1. non-crystalline Y$_{2}$Si$_{2}$O$_{7}$, reaction Y-O + H2O → Y-OH + H-O of one molecule with one Y-O bond, at one 2.37 Å bond picked as typical, with the attacked Y bonded to 7 O, and the leaving O to 1 Si and 2 Y at angles of 87° and 129° to the bond, with the molecule beside it, before it reacts: r²SCAN+rVV10 (remark: a learned potential made the glass; other bonds change too) distance of the departing oxygen atom from the attacked yttrium atom 2.65 Å, distance between the attacked Y and the O of the molecule 2.45 Å, r(O_mol···H_transferred) 0.98 Å, distance between the leaving O and the transferred H 2.36 Å